CuMg₁₄AlO₁₆ (space group P4/mmm) / r²SCAN / linear pressure coefficient of E_g 25.7 meV/GPa / computed hydrostatic deformation potential of the gap (dE_g/dlnV) -4.28 eV / bulk modulus of elasticity 167 GPa
S₄I₂O₁₅ (space group P1) / r²SCAN+rVV10 / linear pressure coefficient of E_g -80.4 meV/GPa / computed hydrostatic deformation potential of the gap (dE_g/dlnV) 1.74 eV / computed dE_g^dir/d ln V 1.58 eV / bulk modulus of elasticity 21.7 GPa
NH4FeBr3 (space group P1) / r²SCAN+U+rVV10 / linear pressure coefficient of E_g -35.8 meV/GPa / computed hydrostatic deformation potential of the gap (dE_g/dlnV) 0.65 eV / computed dE_g^dir/d ln V 0.65 eV / d ln M/d ln V 0.04 / bulk modulus of elasticity 18.1 GPa
calcium hydrogen difluoride (space group Fddd) / r²SCAN / linear pressure coefficient of E_g 90.8 meV/GPa / computed hydrostatic deformation potential of the gap (dE_g/dlnV) -5.15 eV / computed dE_g^dir/d ln V -5.15 eV / bulk modulus of elasticity 56.7 GPa
Sc₂SiO₄(CO₃) (space group P1̄) / r²SCAN / linear pressure coefficient of E_g 27.2 meV/GPa / computed hydrostatic deformation potential of the gap (dE_g/dlnV) -4.08 eV / computed dE_g^dir/d ln V -3.41 eV / bulk modulus of elasticity 150 GPa
Cu2PdF6 (space group C2/c) / r²SCAN / linear pressure coefficient of E_g -82.1 meV/GPa / computed hydrostatic deformation potential of the gap (dE_g/dlnV) 1.28 eV / computed dE_g^dir/d ln V 0.98 eV / d ln M/d ln V -0.04 / bulk modulus of elasticity 15.6 GPa
C₄H₁₈B₁₂ (space group C2/c) / r²SCAN+rVV10 / linear pressure coefficient of E_g -60.0 meV/GPa / computed hydrostatic deformation potential of the gap (dE_g/dlnV) 0.53 eV / computed dE_g^dir/d ln V 0.06 eV / bulk modulus of elasticity 8.8 GPa
Ba₂WF₈ (space group C2/m) / r²SCAN+U / linear pressure coefficient of E_g -6.3 meV/GPa / computed hydrostatic deformation potential of the gap (dE_g/dlnV) 0.31 eV / computed dE_g^dir/d ln V -0.19 eV / d ln M/d ln V 0.02 / bulk modulus of elasticity 49.0 GPa
Sr₂LaInTe₄ (space group P2/m) / r²SCAN+rVV10 / linear pressure coefficient of E_g -129 meV/GPa / computed hydrostatic deformation potential of the gap (dE_g/dlnV) 4.65 eV / computed dE_g^dir/d ln V 4.05 eV / bulk modulus of elasticity 36.2 GPa
La4AsP2N (space group Cmcm) / r²SCAN+rVV10 / linear pressure coefficient of E_g -4.6 meV/GPa / computed hydrostatic deformation potential of the gap (dE_g/dlnV) 0.31 eV / computed dE_g^dir/d ln V 0.66 eV / bulk modulus of elasticity 66.5 GPa
La3BeTiS7 (space group P63) / r²SCAN / linear pressure coefficient of E_g -25.1 meV/GPa / computed hydrostatic deformation potential of the gap (dE_g/dlnV) 1.54 eV / computed dE_g^dir/d ln V 1.32 eV / d ln M/d ln V 2.38 / bulk modulus of elasticity 61.4 GPa
CaFeOS (space group P6₃mc) / r²SCAN / linear pressure coefficient of E_g -20.8 meV/GPa / computed hydrostatic deformation potential of the gap (dE_g/dlnV) 1.60 eV / computed dE_g^dir/d ln V 1.15 eV / d ln M/d ln V 0.21 / bulk modulus of elasticity 76.9 GPa
PdGaF₆ (space group P1̄) / r²SCAN / linear pressure coefficient of E_g -9.1 meV/GPa / computed hydrostatic deformation potential of the gap (dE_g/dlnV) 0.38 eV / computed dE_g^dir/d ln V 0.06 eV / d ln M/d ln V -0.06 / bulk modulus of elasticity 41.5 GPa
CaZnCoF₆ (space group P3̄1c) / r²SCAN+U / linear pressure coefficient of E_g -5.9 meV/GPa / computed hydrostatic deformation potential of the gap (dE_g/dlnV) 0.48 eV / computed dE_g^dir/d ln V 0.52 eV / d ln M/d ln V -0.01 / bulk modulus of elasticity 81.5 GPa
NiVF₆ (space group P1̄) / r²SCAN+U / linear pressure coefficient of E_g -9.0 meV/GPa / computed hydrostatic deformation potential of the gap (dE_g/dlnV) 0.25 eV / computed dE_g^dir/d ln V 0.20 eV / d ln M/d ln V 0.00 / bulk modulus of elasticity 27.3 GPa
C₁₈H₈B₂N₄O₄ (space group P1̄) / r²SCAN+rVV10 / linear pressure coefficient of E_g -59.2 meV/GPa / computed hydrostatic deformation potential of the gap (dE_g/dlnV) 0.70 eV / computed dE_g^dir/d ln V -0.03 eV / bulk modulus of elasticity 11.8 GPa